First-principles data

Crystal  Symmetry  Functional  Result
orthorhombic ZrCu₆In₆  Immm, No. 71  r2SCAN meta-GGA  electrons per atom (filled shells, In 5p) 2.4; band centre from the Fermi level (filled shells, In 5p) -3.68 eV
monoclinic K₃TlCe₂Se₆  C2/m, No. 12  r2SCAN+rVV10  hole mass (at 10° from a) 2.8 m_e; hole mass (along b) 3.4 m_e; hole mass (at 10° from the normal to the ab plane) 14 m_e
Ba2P2TeO9  P-1  r2SCAN meta-GGA  elastic constant (C11) 104 GPa; elastic constant (C12) 25.8 GPa; elastic constant (C13) 34.4 GPa; elastic constant (C22) 116 GPa; elastic constant (C23) 34.2 GPa; elastic constant (C33) 82.3 GPa
monoclinic Rb₃PuF₆  C2, No. 5  r2SCAN+U  energy above hull 37 meV/atom; density 4.64 g/cm³
monoclinic TlSeO₂F  P2₁/m, No. 11  r2SCAN+rVV10  electrons per atom (filled shells, Tl 6s) 1.9; band centre from the valence band top (filled shells, Tl 6s) -2.48 eV; electrons per atom (filled shells, Tl 6p) 0.5; band centre from the valence band top (filled shells, Tl 6p) -3.27 eV; electrons per atom (filled shells, Se 4p) 2.1; band centre from the valence band top (filled shells, Se 4p) -5.14 eV
Co2IrGa3  P4/mmm  r2SCAN meta-GGA  unscreened plasma energy of free electrons 4.52 eV; least unscreened plasma energy over polarisations 3.37 eV; lowest plasmon 20.09 eV; sunlight absorbed by an opaque piece 47 %; daylight through a 10 nm film 29 %; width of hyperbolic range 0.00 eV
Y2FeIr4P3  P-4m2  r2SCAN meta-GGA  elastic constant (C11) 305 GPa; elastic constant (C12) 149 GPa; elastic constant (C13) 148 GPa; elastic constant (C33) 327 GPa; elastic constant (C44) 87.1 GPa; elastic constant (C66) 110 GPa
monoclinic Tl₃BiSb₂Te₆  C2/m, No. 12  r2SCAN+rVV10  band centre from the valence band top (filled shells, Te 5p) -2.62 eV